Computed values

CdAsP (I212121) by mBEEF => theoretical smallest direct gap 1.652 eV
Rb<sub>2</sub>TiBrCl<sub>5</sub> (I4mm), +2.25% [110] uniaxial strain by GGA-PBEsol => theoretical smallest direct gap 1.759 eV
TeI4 (I41/amd), +2.4% biaxial strain in the (001) plane by HSEsol (remark: doubtful: the step to a band edge, which was taken from another method's bands, may not hold here) => theoretical smallest direct gap 2.586 eV
C<sub>10</sub>H<sub>8</sub>N<sub>2</sub>S<sub>2</sub> (P2<sub>1</sub>/c), at 1 GPa by rVV10 => theoretical smallest direct gap 2.777 eV
Ba5Hf4O13 (I4/mmm), +2% uniaxial strain along [001], other dimensions held by HSE => theoretical smallest direct gap 5.341 eV
Cd2HfTiO6 (R3), +3% uniaxial strain along [0001], other dimensions held by GGA-PBEsol => theoretical smallest direct gap 2.921 eV
Zn3BeN2O (P4/mmm) by HISS (remark: doubtful) => theoretical smallest direct gap 2.276 eV
CsNaGeF<sub>6</sub> (P312) by MN15-L => theoretical smallest direct gap 4.835 eV